Calculations on the initial uptake of MoF6 with no inhibitor on bare Mo(110) versus β-Si3N4(0001) with 6.0 Si-H and 6.0 NH per nm² (precursor at 10 Pa) with transition-state theory on r²SCAN+rVV10 (no better than guessing on published processes) (remark: this method missed its lab check on sticking probabilities; first steps on ideal surfaces, not a film's selectivity; the limits are for a further step that takes 1 s or no time; this approach missed its lab check on selectivity; uptake on H-terminated Si3N4 is rough; uptake on Mo(110) may be too high) yield a lower limit of log10 of the uptake rate on Mo(110) over that on H-terminated Si3N4 at 400 °C of 0.0, a lower limit of log10 of the uptake rate on Mo(110) over that on H-terminated Si3N4 at 550 °C of 6.4, an upper limit of log10 of the precursor uptake rate on Mo(110) divided by that on the H-terminated Si3N4 surface at 400 °C of 18.9 and an upper limit of log10 of the precursor uptake rate on Mo(110) divided by that on the H-terminated Si3N4 surface at 550 °C of 18.5.